Calculated properties

formula; system; theory; remark; result
free-standing Hf₀.₅Zr₀.₅O₂ slab (parent phase: monoclinic P21/c, orientation: (111), cation layers: 6); Hf and Zr in alternate planes, bare, doped with 1 La for Hf and 1 interstitial H per 49 Å² cell, dopants in the middle layers; r²SCAN on r²SCAN+rVV10 geometries; not checked against measurements; "solution energy (taking up hexagonal La2O3 and H2O and giving off monoclinic HfO2) 0.906 eV per La; magnitude of the change on doping in the vacuum-level step 0.06 eV"
5-layer stack of BN in Ab Bc Ab Ba Ac stacking; sites lettered from the bottom, anions in capitals; optB86b-vdW; "not checked against measurements; this method probably binds layers somewhat too strongly"; interlayer binding energy (per interface) 25.51 meV/Å²
hydroxylated monoclinic HfO2(001), with 7.6 bridging OH per nm²; "Si atom (in Cl5Si2; bonded to 2 Cl and Si, and to 3 O of the surface) of the adsorbed product of the step O-H* + Si2Cl6 → O-Si(SiCl3)Cl2* + HCl (SiCl3 = trichlorosilyl), coverage 0.95 per nm²"; r²SCAN on r²SCAN+rVV10 geometries; the product may have lower forms; "Bader charge of Si (ground state) 2.78 e; Bader charge of Si (with the core hole, counting its charge) 2.04 e; adsorbate's gain of Bader electrons with the core hole (which overstates the charge transfer) 0.47"
Ir in place of one Mo atom 2.4 Å below the Si-terminated hexagonal MoSi2(10-11) surface; -; rev-vdW-DF2; -; "height of Ir above the clean surface's top atoms -2.48 Å; displacement of Ir from the lattice site 0.15 Å; distance from Ir to the nearest Si 2.49 Å; distance from Ir to the nearest Mo 3.02 Å; Bader charge of Ir -1.28 e; largest displacement of a host atom 0.38 Å"